compound	case	method	remark	result
SiClI* → SiCl* + I* on the Sc/Si-terminated ScSi(010) surface (lattice constants c < a < b)	-	harmonic transition-state theory on optB88-vdW//rev-vdW-DF2	the same calculation in rev-vdW-DF2 missed its lab check on barriers	log10 of the rate constant of the forward reaction in s⁻¹ at 200 °C 10.7; log10 of the rate constant of the forward reaction in s⁻¹ at 300 °C 11.1; log10 of the rate constant of the forward reaction in s⁻¹ at 400 °C 11.3
reaction Ru(PhEt)(chd)* + O* → Ru(chd)* + cyclo[C(CH2CH3)CH(O)CHCHCHCH]* on Ru(10-11)	PhEt: ethylbenzene, chd: 1,3-cyclohexadiene	harmonic transition-state theory on rev-vdW-DF2	this method missed its lab check on barriers; an adsorbed state has a lower form, perhaps behind a barrier; a lower path, on which other bonds change too, may exist; only an estimate, as no saddle converged	log10 of the forward reaction rate per site in s⁻¹ at unit coverages and 200 °C -2.8; log10 of the forward reaction rate per site in s⁻¹ at unit coverages and 300 °C 0.1; log10 of the forward reaction rate per site in s⁻¹ at unit coverages and 400 °C 2.1
surface reaction TiI4(ads) + SiI3(ads) → TiI3(ads) + SiI4(ads) on Si/Ti-terminated Ti5Si3(0001)	-	harmonic transition-state theory on r²SCAN+rVV10//rev-vdW-DF2	the same calculation in rev-vdW-DF2 missed its lab check on barriers; run without spin, with rev-vdW-DF2's change with spin added; the program warned about an electronic state; the barrier may be far too high, as the path may not begin at the reactant's lowest pose	log10 of the forward reaction rate per site in s⁻¹ at unit coverages and 200 °C -26.2; log10 of the forward reaction rate per site in s⁻¹ at unit coverages and 300 °C -19.4; log10 of the forward reaction rate per site in s⁻¹ at unit coverages and 400 °C -14.6; log10 of the backward rate constant in site⁻¹ s⁻¹ at 300 °C and unit coverages -7.0
the reaction Al(EtCp)I* → Al(EtCp)* + I* on Al/Co-terminated CoAl(110)	-	harmonic transition-state theory on r²SCAN+rVV10//rev-vdW-DF2	the same calculation in rev-vdW-DF2 missed its lab check on barriers; an adsorbate's ring lies on the surface, and has nearly left its metal; an earlier saddle may be higher; the slab's lower magnetic state isn't used	log10 of the rate constant of the forward reaction in s⁻¹ at 200 °C 5.6; log10 of the rate constant of the forward reaction in s⁻¹ at 300 °C 6.7; log10 of the rate constant of the forward reaction in s⁻¹ at 400 °C 7.5
reaction Si2Cl6* → 2 SiCl3* on Si-terminated CoSi2(111) precovered with 2.7 Me-amd per nm²	1.49 nm² cell, Me-amd: N,N'-dimethylacetamidinate	harmonic transition-state theory on optB88-vdW//rev-vdW-DF2	the same calculation in rev-vdW-DF2 missed its lab check on clean surfaces' barriers; the layer has a lower arrangement that the search missed; the barrier may be too low, as DFT didn't follow the whole path; may be too fast, as any rise to the separated fragments isn't counted	log10 of the rate constant of the forward reaction in s⁻¹ at 200 °C 7.8; log10 of the rate constant of the forward reaction in s⁻¹ at 300 °C 8.9; log10 of the rate constant of the forward reaction in s⁻¹ at 400 °C 9.7; log10 of the reactive sticking coefficient at 300 °C, neglecting site blocking by the layer -1.2
Si3H8* → SiH3SiH2SiH2* + H* on tetragonal MoSi2(112), Si-terminated, 2.4 (CH3)3CN nm⁻² precoverage	1.65 nm² surface supercell	harmonic transition-state theory on optB88-vdW//rev-vdW-DF2	the same calculation in rev-vdW-DF2 missed its lab check on clean surfaces' barriers	log10 of the rate constant of the forward reaction in s⁻¹ at 200 °C 1.5; log10 of the rate constant of the forward reaction in s⁻¹ at 300 °C 3.2; log10 of the rate constant of the forward reaction in s⁻¹ at 400 °C 4.4; log10 of the backward rate constant in site⁻¹ s⁻¹ at 300 °C and unit coverages -1.9; log10 of the reactive sticking coefficient at 300 °C, neglecting site blocking by the layer -8.8
reaction Ir(C2H4)2(acac)* → Ir(C2H4)(acac)* + C2H4* on Ir(211) precovered with 2.2 Si per nm²	1.82 nm² cell, acac: acetylacetonate	harmonic transition-state theory on rev-vdW-DF2	this method missed its lab check on clean surfaces' barriers; an adsorbed state may be short-lived; only an estimate, as no saddle converged; may be too fast, as any rise to the separated fragments isn't counted	log10 of the rate constant of the forward reaction in s⁻¹ at 200 °C 6.8; log10 of the rate constant of the forward reaction in s⁻¹ at 300 °C 7.8; log10 of the rate constant of the forward reaction in s⁻¹ at 400 °C 8.5
Si2H6* → 2 SiH3* on Si-terminated NiSi2(111) with 15.6 nm⁻² of preadsorbed Si	1.15 nm² surface supercell	harmonic transition-state theory on optB88-vdW//rev-vdW-DF2	the same calculation in rev-vdW-DF2 missed its lab check on clean surfaces' barriers	log10 of the rate constant of the forward reaction in s⁻¹ at 200 °C -0.9; log10 of the rate constant of the forward reaction in s⁻¹ at 300 °C 1.2; log10 of the rate constant of the forward reaction in s⁻¹ at 400 °C 2.8; base-10 logarithm of the reactive sticking coefficient at 300 °C -10.6
dissociation of adsorbed cyclo[C(CHCH2)CH(O)CHCHCH] into cyclo[C(CHCH)CH(O)CHCHCH]* and H* on Rh(100)	-	harmonic transition-state theory on optB88-vdW//rev-vdW-DF2	the same calculation in rev-vdW-DF2 missed its lab check on barriers	log10 of the rate constant of the forward reaction in s⁻¹ at 200 °C 7.7; log10 of the rate constant of the forward reaction in s⁻¹ at 300 °C 8.6; log10 of the rate constant of the forward reaction in s⁻¹ at 400 °C 9.2; log10 of the backward rate constant in site⁻¹ s⁻¹ at 300 °C and unit coverages 8.2
CH2C(C)CH2* → CH2CC* + CH2* on Al-terminated Ni2Al3(10-11)	-	harmonic transition-state theory on RPBE//rev-vdW-DF2	-	log10 of the rate constant of the forward reaction in s⁻¹ at 200 °C -0.4; log10 of the rate constant of the forward reaction in s⁻¹ at 300 °C 2.1; log10 of the rate constant of the forward reaction in s⁻¹ at 400 °C 3.9; log10 of the backward rate constant in site⁻¹ s⁻¹ at 300 °C and unit coverages 3.2
CH3CH2I* → CH3CHI* + H* on Mo(110) precovered with 2.7 CH2CHCH2/nm²	1.12 nm² surface supercell	harmonic transition-state theory on r²SCAN+rVV10//rev-vdW-DF2	the same calculation in rev-vdW-DF2 missed its lab check on clean surfaces' barriers; the barrier may be too high, as the path starts above the reactants' lowest state; may be too fast, as any rise to the separated fragments isn't counted; a reactant or product has no intact minimum; further bonds break past the saddle	log10 of the rate constant of the forward reaction in s⁻¹ at 200 °C 4.6; log10 of the rate constant of the forward reaction in s⁻¹ at 300 °C 6.0; log10 of the rate constant of the forward reaction in s⁻¹ at 400 °C 6.9
TaF4–F bond-breaking step TaF5* → TaF4* + F* on Al-terminated Al3Ta(110) with 5.0 C2H5 nm⁻² preadsorbed	1.4 nm² surface supercell	harmonic transition-state theory on RPBE//rev-vdW-DF2	the layer rearranges into a higher form than its reference, and a lower one may exist; may be too fast, as any rise to the separated fragments isn't counted; the reactant is unbound in this method, so this means little	log10 of the rate constant of the forward reaction in s⁻¹ at 200 °C 10.5; log10 of the rate constant of the forward reaction in s⁻¹ at 300 °C 10.9; log10 of the rate constant of the forward reaction in s⁻¹ at 400 °C 11.1
surface reaction SiH3CH3* → SiH2CH3* + H* on the (110) face of CsCl-type RuSi with mixed Ru–Si termination and 2.1 preadsorbed C(CH2)3 per nm²	0.97 nm² cell, tmm: trimethylenemethane	harmonic transition-state theory on optB88-vdW//rev-vdW-DF2	the same calculation in rev-vdW-DF2 missed its lab check on clean surfaces' barriers; it may split as it lands	log10 of the rate constant of the forward reaction in s⁻¹ at 200 °C 9.2; log10 of the rate constant of the forward reaction in s⁻¹ at 300 °C 9.9; log10 of the rate constant of the forward reaction in s⁻¹ at 400 °C 10.3
HCN* → CH* + N* on Si-terminated tetragonal WSi2(112) with 14.5 preadsorbed Si atoms/nm²	1.24 nm² surface supercell	harmonic transition-state theory on RPBE//rev-vdW-DF2	an adsorbed state may be short-lived; the surface itself rearranges; the search may have missed a lower arrangement of the layer	log10 of the rate constant of the forward reaction in s⁻¹ at 200 °C 9.0; log10 of the rate constant of the forward reaction in s⁻¹ at 300 °C 9.7; log10 of the rate constant of the forward reaction in s⁻¹ at 400 °C 10.1
Mo(NH3)(PF3)4* dissociation to Mo(PF3)4* + NH3* on β-Mo2N(001) (Mo/N termination)	-	harmonic transition-state theory on RPBE//rev-vdW-DF2	further bonds break past the saddle	log10 of the rate constant of the forward reaction in s⁻¹ at 200 °C 6.3; log10 of the rate constant of the forward reaction in s⁻¹ at 300 °C 7.5; log10 of the rate constant of the forward reaction in s⁻¹ at 400 °C 8.3
SiBr3CH3* → SiBr2CH3* + Br* elementary reaction on Si-terminated ZrSi2 ((021) facet, axes c < a < b)	-	harmonic transition-state theory on optB88-vdW//rev-vdW-DF2	the same calculation in rev-vdW-DF2 missed its lab check on barriers; the saddle is mainly another motion than the bond's breaking	log10 of the rate constant of the forward reaction in s⁻¹ at 200 °C 10.0; log10 of the rate constant of the forward reaction in s⁻¹ at 300 °C 10.3; log10 of the rate constant of the forward reaction in s⁻¹ at 400 °C 10.6; log10 of the backward rate constant in site⁻¹ s⁻¹ at 300 °C and unit coverages -4.0; base-10 logarithm of the reactive sticking coefficient at 300 °C -1.5
reaction Ni(tmeda)Cl2* → NiCl2* + tmeda* on Ni(111)	tmeda: tetramethylethylenediamine	harmonic transition-state theory on RPBE//rev-vdW-DF2	may be bound too weakly, as this method favours another spin; the barrier may be far too high, as the path may not begin at the reactant's lowest pose; it probably has a faster way to split; only an estimate, as no saddle converged	log10 of the rate constant of the forward reaction in s⁻¹ at 200 °C 7.5; log10 of the rate constant of the forward reaction in s⁻¹ at 300 °C 8.5; log10 of the rate constant of the forward reaction in s⁻¹ at 400 °C 9.2; log10 of the backward rate constant in site⁻¹ s⁻¹ at 300 °C and unit coverages 9.7; base-10 logarithm of the reactive sticking coefficient at 300 °C -6.9
the reaction NiCp(NO)* → Ni(Cp)* + NO* on Ni/Si-terminated NiSi(111) precovered with 2.6 H per nm²	1.16 nm² cell	harmonic transition-state theory on r²SCAN+rVV10//rev-vdW-DF2	the same calculation in rev-vdW-DF2 missed its lab check on clean surfaces' barriers; the layer rearranges into a higher form than its reference, and a lower one may exist; may be too fast, as any rise to the separated fragments isn't counted	log10 of the rate constant of the forward reaction in s⁻¹ at 200 °C 8.5; log10 of the rate constant of the forward reaction in s⁻¹ at 300 °C 9.3; log10 of the rate constant of the forward reaction in s⁻¹ at 400 °C 9.8; log10 of the reactive sticking coefficient at 300 °C, neglecting site blocking by the layer 0.0
decomposition of chemisorbed or physisorbed CH2NH to surface-bound CHNH and H on Al/Ru-terminated RuAl(110)	-	harmonic transition-state theory on RPBE//rev-vdW-DF2	-	log10 of the rate constant of the forward reaction in s⁻¹ at 200 °C 13.0; log10 of the rate constant of the forward reaction in s⁻¹ at 300 °C 13.1; log10 of the rate constant of the forward reaction in s⁻¹ at 400 °C 13.1; log10 of the backward rate constant in site⁻¹ s⁻¹ at 300 °C and unit coverages 7.8; base-10 logarithm of the reactive sticking coefficient at 300 °C 0.0
AlH(CH3)2* dissociation to Al(CH3)2* and H* on the Al/Rh-terminated RhAl(110) surface at a preadsorbed Al coverage of 15.8 nm⁻²	1.01 nm² surface supercell	harmonic transition-state theory on optB88-vdW//rev-vdW-DF2	the same calculation in rev-vdW-DF2 missed its lab check on clean surfaces' barriers; the surface itself rearranges	log10 of the rate constant of the forward reaction in s⁻¹ at 200 °C 10.1; log10 of the rate constant of the forward reaction in s⁻¹ at 300 °C 10.7; log10 of the rate constant of the forward reaction in s⁻¹ at 400 °C 11.1; log10 of the backward rate constant in site⁻¹ s⁻¹ at 300 °C and unit coverages 12.6; base-10 logarithm of the reactive sticking coefficient at 300 °C 0.0
reaction Al(acac)(CH3)2* → Al(CH3)2* + acac* on Al/Cu-terminated θ-CuAl2(101)	acac: acetylacetonate	harmonic transition-state theory on rev-vdW-DF2	this method missed its lab check on barriers; the barrier may be far too high, as the path may not begin at the reactant's lowest pose; DFT didn't follow the whole path	log10 of the rate constant of the forward reaction in s⁻¹ at 200 °C 6.2; log10 of the rate constant of the forward reaction in s⁻¹ at 300 °C 7.6; log10 of the rate constant of the forward reaction in s⁻¹ at 400 °C 8.6; log10 of the backward rate constant in site⁻¹ s⁻¹ at 300 °C and unit coverages 7.7; base-10 logarithm of the reactive sticking coefficient at 300 °C -2.5
SiCHCH2* → CH2CH* + Si*, Al/Cu-terminated η2-CuAl(001), axes b < c < a	-	harmonic transition-state theory on optB88-vdW//rev-vdW-DF2	the same calculation in rev-vdW-DF2 missed its lab check on barriers	log10 of the rate constant of the forward reaction in s⁻¹ at 200 °C 7.8; log10 of the rate constant of the forward reaction in s⁻¹ at 300 °C 8.7; log10 of the rate constant of the forward reaction in s⁻¹ at 400 °C 9.4; log10 of the backward rate constant in site⁻¹ s⁻¹ at 300 °C and unit coverages 5.9
reaction Ti(CH3CH(CH3)O)4* → Ti(CH3CH(CH3)O)3(CH3C(CH3)O)* + H* on Si-terminated C54-TiSi2(111) precovered with 7.7 CH3 per nm²	1.82 nm² surface supercell	harmonic transition-state theory on rev-vdW-DF2	this method missed its lab check on clean surfaces' barriers; the surface itself rearranges; an adsorbed state may be short-lived; a lower path may have been missed; may be too fast, as any rise to the separated fragments isn't counted	log10 of the rate constant of the forward reaction in s⁻¹ at 200 °C -7.9; log10 of the rate constant of the forward reaction in s⁻¹ at 300 °C -4.2; log10 of the rate constant of the forward reaction in s⁻¹ at 400 °C -1.6
reaction Al(EtCp)Cl* → AlCl* + (EtCp)* on Al-terminated NiAl(100)	-	harmonic transition-state theory on RPBE//rev-vdW-DF2	an adsorbate's ring lies on the surface, and has nearly left its metal; the barrier may be far too high, as the path may not begin at the reactant's lowest pose; no saddle, as the path falls straight to the products	log10 of the rate constant of the forward reaction in s⁻¹ at 200 °C 13.0; log10 of the rate constant of the forward reaction in s⁻¹ at 300 °C 13.1; log10 of the rate constant of the forward reaction in s⁻¹ at 400 °C 13.1